Crystal & Space group & Case & Functional & Remark & Result \\
\hline
triclinic C$_{8}$H$_{12}$O$_{4}$ & P$\bar{1}$ & under 8 GPa pressure & HSE06+D3(BJ) & without LO-TO splitting & highest phonon wavenumber at q = 0 (without LO–TO splitting) 3666 cm^-1 \\
orthorhombic Ga$_{5}$Al$_{3}$P$_{8}$ & Amm2 & - & PET-OMAD-S (machine-learned potential) & - & incompressibility 80 GPa \\
rhombohedral Au$_{3}$InSn$_{3}$ & R$\bar{3}$ & - & DFT (PBEsol) & - & electronic DOS in a window of about ±0.4 eV centered on the Fermi energy 0.421 states/eV per atom \\
YSCl & Pmmn & - & MGGAC & doubtful: the result may have an error that comes from the set-up or the analysis & orientationally averaged effective hole mass (harmonic average) 0.678 m0 \\
cubic Cs$_{2}$PtI$_{6}$ & Fm$\bar{3}$m & under biaxial strain of +1.5% in the (111) plane & DFT (PBEsol) & - & conduction-band effective mass 0.35 m0 \\
Zr3NbFe2 & P4/mmm & on the lattice of Ti3NbFe2 & SevenNet-0 (machine-learned potential) & - & polycrystalline shear modulus in the Voigt-Reuss-Hill approximation 18.21 GPa; Young's modulus (Voigt–Reuss–Hill average) 53.67 GPa; elastic constant C$_{11}$ 409.6 GPa; elastic constant C$_{12}$ 308.4 GPa; elastic constant C$_{13}$ 324.0 GPa; elastic constant C$_{33}$ 344.8 GPa \\
W6PtRh & P4/mmm & at 1.5 GPa & r2SCAN meta-GGA & - & electronic DOS in a window of about ±0.2 eV centered on the Fermi energy 0.837 states/eV per atom \\
monoclinic AgZnGaSe$_{3}$ & Cm & +1.5% [010] uniaxial strain & HSE06 hybrid DFT & - & a 13.60 Å; b-axis lattice constant 4.088 Å; lattice parameter c 5.900 Å; D$_{calc}$ 5.390 g/cm^3; mean distance to the closest neighbouring atom 2.454 Å; shortest Se–neighbor distance in the first coordination shell 2.364 Å \\
hexagonal W$_{2}$MoSe$_{6}$ & P$\bar{6}$m2 & biaxially strained by +1.5% in the (0001) plane, cell otherwise fixed & sX-LDA & - & calculated electronic band gap 1.2 eV \\
orthorhombic Hg$_{3}$SnSe$_{3}$Te & Amm2 & - & MACE-MPA-0 (machine-learned potential) & - & volume per atom 26 Å³ per atom \\
TaMo2Se4Te2 & P3m1 & - & r²SCAN+rVV10 & - & electronic DOS in a window of about ±0.2 eV centered on the Fermi energy 0.522 states/eV per atom \\
Au4CoSn2S7 & C2 & - & DFT (PBEsol) & not the ground state & largest on-site spin moment 1.988 μ_B \\
trigonal Ge$_{3}$Si$_{2}$C & P3m1 & under 8 GPa pressure & WC & - & calculated electronic band gap 0.0 eV \\
SrPbW2O8 & I-4 & - & PET-MAD-S 1.6 (machine-learned potential) & - & volume per atom 15 Å³ per atom \\
NbSn & P213 & - & DFT (PBEsol) & - & electronic DOS in a window of about ±0.2 eV centered on the Fermi energy 0.500 states/eV per atom; relative energy vs. the I4/mmm polymorph -93.80 meV atom⁻¹ \\
tetragonal SrCaMgAl$_{7}$ & P$\bar{4}$m2 & - & DFT (PBEsol) & - & electronic DOS in a window of about ±0.4 eV centered on the Fermi energy 0.286 states/eV per atom \\
cubic HgSe$_{2}$ & Fm$\bar{3}$m & - & SevenNet-l3i5 (machine-learned potential) & - & volume per atom 25 Å³ per atom \\
cubic perovskite RbMnCl$_{3}$ & - & - & DSH & - & magnetic moment per atom 0.0 μB/atom \\
monoclinic SrCaSCl$_{2}$ & P2/m & - & rVV10 & - & volume per atom 28 Å³ per atom \\
tetragonal NbNO$_{5}$ & P4/nmm & - & MS1 & - & volume per atom 11 Å³ per atom \\
scheelite-type CaMoO$_{4}$ & I4$_{1}$/a & under biaxial strain of -0.8% in the (100) plane & HSE06 hybrid DFT & - & conduction-band effective mass 2.39 m0 \\
cubic K$_{2}$SrPbI$_{6}$ & Fm$\bar{3}$m & - & DFT (PBEsol) & doubtful & orientationally averaged effective hole mass (harmonic average) 0.801 m0 \\
trigonal Sn$_{3}$Si$_{5}$C$_{8}$ & P3m1 & under 0.5 GPa pressure & r²SCAN+rVV10 & - & a 2.994 Å; lattice parameter c 26.87 Å; D$_{calc}$ 4.720 g/cm^3; mean distance to the closest neighbouring atom 1.885 Å; shortest Si–neighbor distance in the first coordination shell 1.813 Å; longest Si bond length in the first coordination shell 1.904 Å \\
orthorhombic SnPd$_{4}$In & Cmmm & - & HSEsol & - & electronic DOS in a window of about ±0.2 eV centered on the Fermi energy 0.300 states/eV per atom \\
AlIr2Cu21 & P2/m & - & r²SCAN+rVV10 & - & electronic DOS in a window of about ±0.4 eV centered on the Fermi energy 0.353 states/eV per atom \\
cubic As$_{4}$GeS$_{8}$ & F$\bar{4}$3m & under 3 GPa pressure & DFT-LDA & - & volume per atom 21 Å³ per atom \\
triclinic MnAu$_{2}$Ag$_{6}$ & P$\bar{1}$ & -2% [100] uniaxial strain & HISS & - & magnetic moment per atom 0.5 μB/atom \\
triclinic C$_{4}$H$_{12}$I$_{4}$N$_{2}$ & P$\bar{1}$ & under 9 GPa pressure & G0W0+BSE & - & binding energy E$_{bind}$ of the lowest momentum-direct exciton 0.612 eV; lowest optically allowed excitonic transition energy 2.576 eV \\
rhombohedral MgLaPd$_{2}$ & R$\bar{3}$m & - & SCAN & - & volume per atom 22 Å³ per atom \\
rhombohedral OsTlBr$_{6}$ & R$\bar{3}$m & -0.75% [11$\bar{2}$0] uniaxial strain & SevenNet-0 (machine-learned potential) & - & volume per atom 35 Å³ per atom \\
cubic CsMnC$_{3}$N$_{3}$ & Fm$\bar{3}$m & -1.5% [111] uniaxial strain & OFR2 & - & calculated electronic band gap 0.0 eV \\
Al2SeSCl2 & Pm & +2.4% uniaxial strain along [010] & rev-vdW-DF2 & - & calculated electronic band gap 3.2 eV \\